Crystal & Symmetry & System & Theory & Remark & Result \\
\hline
L-Mg$_{2}$NF(001) surface & - & slab thickness = 10.0 Å & PBEsol & - & ionization energy 4.2 eV \\
rhombohedral Cl2 H1 La1 & R3m, #160 & - & HISS+SOC & - & computed band gap 6.3 eV \\
RuRhCoAl & P3m1 & (11-20) surface, 4.1 Å film & PBEsol+DMFT & - & largest lasting moment of a d shell in the paramagnet 1.630 μB; largest instantaneous moment of a d shell 1.931 μB; mass enhancement of the quasiparticles 3.230 \\
monoclinic Ba2 In1 Pt2 & C2/c, #15 & - & BEEF-vdW & - & density of states within about 0.2 eV of the Fermi level 0.446 states/eV per atom \\
monoclinic Mg1 O6 Sr2 Te1 & C2/m, #12 & Bi$_{Sr}$, 1 of 6 replaced & HSE06 & doubtful: it includes the strain energy of another functional's geometry & substitution energy 6.9 eV \\
hexagonal Mo1 Nb2 P5 Ta2 & P$\bar{6}$m2, #187 & Hf$_{Ta}$, 1 of 6 replaced & r²SCAN & - & density of states within about 0.4 eV of the Fermi level 0.271 states/eV per atom \\
tetragonal In4 Ni15 Sn1 & P4/mmm, #123 & - & r²SCAN & - & density of states within about 0.4 eV of the Fermi level 0.722 states/eV per atom; spin polarisation near the Fermi level -48.16 %; largest spin moment on one atom 0.360 μB \\
orthorhombic Ag5 S1 Se2 & Imm2, #44 & - & r²SCAN & - & density of states within about 0.2 eV of the Fermi level 0.494 states/eV per atom \\
trigonal ordered Hf$_{0.5}$Zr$_{0.5}$SnSe$_{4}$ & P$\bar{3}$m1, #164 & I$_{Se}$ (site 2 of 4), 1 of 24 replaced & r²SCAN+D3(BJ) & doubtful & net spin moment of the cell 0.296 μB; largest spin moment on one atom 0.022 μB \\
tetragonal Ag1 Bi1 Sb2 Te4 & I4/mmm, #139 & - & BLYP & doubtful: it includes the strain energy of another functional's geometry & formation energy 0.0 eV/atom \\
rhombohedral Mo4 Ta3(0001) surface & R$\bar{3}$m, #166 & slab thickness = 19.5 Å & HSE06 & - & computed band gap 0.0 eV \\
monoclinic ordered In$_{2}$Al$_{1.5}$Ga$_{0.5}$NAs$_{3}$ & Cm, #8 & - & r²SCAN & - & density 5.195 g/cm³; mean distance to the nearest neighbour 2.257 Å; lattice constant a 11.00 Å; lattice constant b 7.987 Å; lattice constant c 7.916 Å; β of the conventional cell 90.12 ° \\
orthorhombic Cl2 O4 Sr1 & Ccce, #68 & 2D sheet, 1L nanosheet & HSEsol & - & computed smallest direct gap 4.807 eV \\
LiAlSe2 & Pna21 & (010) surface, 16.5 Å film & HSE06 & - & ionization energy 6.9 eV \\
monoclinic ordered Hg$_{0.75}$Zn$_{0.25}$S(010) surface & Cm, #8 & slab thickness = 10.1 Å & r²SCAN+rVV10 & - & computed smallest direct gap 1.173 eV \\
GdNiAl & P-62m & (10-10) surface, 17.7 Å film & r²SCAN & - & net magnetic moment 2.5 μB/atom \\